DFT results

CdMnTe2 [P3m1], at 1.5 GPa by SCAN => magnetic moment 1.2 μB/atom
rhombohedral Co3SeSn2Te [R3m, rhombohedral], biaxially strained by -4.5% in the (10-10) plane, cell otherwise fixed by PBEsol => magnetic moment 0.0 μB/atom
SrCaRu2O6 [I-42m] by LDA => magnetic moment 0.2 μB/atom
CsCl-type HgMn by AM05 => magnetic moment 0.0 μB/atom
monoclinic Ti2NbHfO8 [Pm, monoclinic], +2.4% [100]/[010] shear strain by PBE => magnetic moment 0.1 μB/atom
orthorhombic MnFeLiO4 [Imma, orthorhombic] by PBE => magnetic moment 0.8 μB/atom
ilmenite-type MnCoO3, under biaxial strain of -1.6% in the (0001) plane by PBEsol (remark: not the ground state) => magnetic moment 1.2 μB/atom [lab value: unstrained MnCoO3 (ilmenite, R-3): saturation moment per atom = 0.14 μB (approximate, per formula unit)]
Gd3Ni7BC [P63/mmc] by PBE+U => magnetic moment 1.8 μB/atom
CuCd2ZnO4 [P3m1] by PBEsol => magnetic moment 0.1 μB/atom
tetragonal GaCu2Co [P4mm, tetragonal] by PBEsol => magnetic moment 0.1 μB/atom
AgAlCr4S8 [F-43m] by PBE => magnetic moment 0.9 μB/atom
tetragonal Cu2NiCo [P4mm, tetragonal], under biaxial strain of -3.6% in the (001) plane by LDA => magnetic moment 0.4 μB/atom